First-principles data

* orthorhombic Ca2Si [Pnma], element: H: r2SCAN meta-GGA average binding energy Eb of the hydrogen filling the structure 0.33 eV
* Ca2 Cu1 Ni3 [R-3m, No. 166], element: H: r2SCAN meta-GGA average binding energy Eb of the hydrogen filling the structure 0.51 eV
* Cu2 Mo1 Ti2 [I4/mmm, No. 139], element: H: r2SCAN meta-GGA average binding energy Eb of the hydrogen filling the structure 0.30 eV
* In1 Lu1 Pd1 [P-62m, No. 189], element: H: r2SCAN meta-GGA average binding energy Eb of the hydrogen filling the structure 0.39 eV
* Al1 Ca2 Pt2 [C2/c, No. 15], element: H: r2SCAN meta-GGA average binding energy Eb of the hydrogen filling the structure 0.13 eV
* U3Rh2AuZn3 [P-62m], element: H: r2SCAN meta-GGA average binding energy Eb of the hydrogen filling the structure 0.08 eV
* In1 Pt1 U1 [P-62m, No. 189], element: H: r2SCAN meta-GGA average binding energy Eb of the hydrogen filling the structure 0.18 eV